YBiO4 [I41/amd]
functional: r²SCAN+rVV10
mean electron effective mass: 0.31 m_e

molybdenum(IV) telluride [P-6m2, #187], two-dimensional crystal, 1 layer
functional: r²SCAN+rVV10
mean electron effective mass: 0.52 m_e

SnB<sub>2</sub>O<sub>3</sub>F<sub>2</sub> [P31m, #157]
functional: rVV10
mean electron effective mass: 1.08 m_e

MoSSe [R3m], sheet, 1 layer
functional: r²SCAN+D3(BJ)+SOC
mean electron effective mass: 0.48 m_e

spinel zinc gallium oxide
functional: HSE
mean electron effective mass: 0.27 m_e

cadmium dibromide [R-3m, #166], two-dimensional crystal, 3 layers
functional: r²SCAN+rVV10
mean electron effective mass: 0.30 m_e

Rb<sub>2</sub>NiH<sub>4</sub> [I4/mmm, #139]
functional: GGA-PBEsol
mean electron effective mass: 0.75 m_e

SrAg<sub>2</sub>GeS<sub>4</sub> [I222, #23]
functional: DFT-LDA
remark: doubtful: the gap is so narrow that the bands may be inverted
mean electron effective mass: 0.21 m_e

tetragonal diruthenium trisilicide
functional: r²SCAN
mean electron effective mass: 1.37 m_e
measured: Ru2Si3 (orthorhombic, Pbcn): electron mass 3.9 m_e (Hall mobility and Seebeck)

GaAl<sub>2</sub>Te<sub>3</sub> [C2/m, #12]
functional: DFT-LDA
mean electron effective mass: 0.23 m_e

CaPb<sub>2</sub>Te<sub>3</sub> [P-3m1, #164]
functional: GGA-PBEsol
mean electron effective mass: 0.16 m_e

ZrNbO4F [C2/m]
functional: mTASK
remark: doubtful
mean electron effective mass: 1.13 m_e

Sr4TeSeH4 [P2/m]
functional: r²SCAN
mean electron effective mass: 0.44 m_e

Cs<sub>2</sub>LiAgBr<sub>2</sub>Cl<sub>2</sub> [Pmm2, #25]
functional: GGA-PBEsol
mean electron effective mass: 0.35 m_e

CsRb<sub>2</sub>TaS<sub>2</sub>Se<sub>2</sub> [Fmm2, #42]
functional: r²SCAN
mean electron effective mass: 1.11 m_e

Ga<sub>2</sub>TeS [C2/m, #12], two-dimensional crystal, 1 layer
functional: GLLB-SC
mean electron effective mass: 0.22 m_e

Na<sub>3</sub>Li<sub>2</sub>RuO<sub>4</sub> [C2, #5]
functional: r²SCAN
mean electron effective mass: 3.35 m_e

Sn2S3Se [P-1], sheet, 1 layer
functional: HSE06+D3
mean electron effective mass: 0.34 m_e

Ca<sub>2</sub>PtO<sub>4</sub> [Pbam, #55]
functional: DFT-LDA
mean electron effective mass: 1.00 m_e

YTaN2O [Pmc21]
functional: WC
remark: doubtful
mean electron effective mass: 1.05 m_e

Ba<sub>2</sub>AuS<sub>2</sub>Br [R-3m, #166]
functional: DFT-LDA
mean electron effective mass: 0.59 m_e

Li<sub>4</sub>LaSb<sub>3</sub>O<sub>8</sub> [I4mm, #107]
functional: mBJ
mean electron effective mass: 0.28 m_e

In2Al2S3Se, sheet
functional: r²SCAN
mean electron effective mass: 0.79 m_e

Ta<sub>3</sub>NbN<sub>4</sub>O<sub>4</sub> [Cm, #8]
functional: DFT-LDA
remark: doubtful
mean electron effective mass: 0.85 m_e

AgCd<sub>2</sub>AlS<sub>4</sub> [I-42m, #121]
functional: GGA-PBEsol
mean electron effective mass: 0.16 m_e

aluminium monoxycarbide [I-42d, #122]
functional: GGA-PBEsol
mean electron effective mass: 0.37 m_e

Zn<sub>2</sub>SnSe<sub>2</sub>S<sub>2</sub> [P2, #3]
functional: GGA-PBEsol
mean electron effective mass: 0.14 m_e

Ge2SSe [P21/c]
functional: TASK
mean electron effective mass: 0.26 m_e

RaCd<sub>2</sub>P<sub>2</sub> [P-3m1, #164]
functional: GGA-PBEsol
mean electron effective mass: 0.07 m_e

strontium diiodide [R-3m, #166], two-dimensional crystal, 1 layer
functional: r²SCAN+D3(BJ)
mean electron effective mass: 0.60 m_e

Be<sub>2</sub>Zn<sub>3</sub>SSe<sub>4</sub> [I-4m2, #119]
functional: HISS
mean electron effective mass: 0.22 m_e

ThOPo [P4/nmm, #129], two-dimensional crystal, 2 layers
functional: rVV10
mean electron effective mass: 0.29 m_e